{"formula": "TlMgCsCl6", "sg": "P312", "case": "S_Cl center, sublattice concentration 1/18", "xc": "HSE06 hybrid DFT", "computed widest gap near the Fermi level [eV]": 2.788, "computed gap between filled and empty levels [eV]": 2.122, "net spin moment of the cell [μB]": 1, "largest spin moment on one atom [μB]": 0.733}
{"formula": "montroydite (mercuric oxide)", "experiment": "band gap = 1.9 eV (montroydite)", "xc": "HSE06+D3(BJ)", "computed widest gap near the Fermi level [eV]": 2.449, "computed gap between filled and empty levels [eV]": 2.449}